Within PET-OMat-S+D3(BJ) (machine-learned potential), TiNiGe (Pnma) (under biaxial strain of +1.5% in the (001) plane, other dimensions fixed) is found to have a wavenumber of the lowest-lying optical phonon at the Brillouin zone centre (negative if imaginary) of 103.5 1/cm.

ZrRu₂N₃ (P4/mmm) was studied in DFT-PBEsol, where its wavenumber of the lowest-lying optical phonon at the Brillouin zone centre (negative if imaginary) equals -453.4 1/cm.

Ag₂SnSe₃ (Imm2) was studied in MACE-MPA-0 (machine-learned potential), where its wavenumber of the lowest-lying optical phonon at the Brillouin zone centre (negative if imaginary) equals 28.35 1/cm.

Within DFT-PBEsol, MgCu₂SiS₄ (I4̄2m) ((001) plane strained biaxially by +1.5%) is found to have a wavenumber of the lowest-lying optical phonon at the Brillouin zone centre (negative if imaginary) of 82.83 1/cm, a ⟨ε∞⟩ of 6.959, a directionally averaged long-wavelength refractive index of 2.638 and a Δn (ne − no) of 0.053.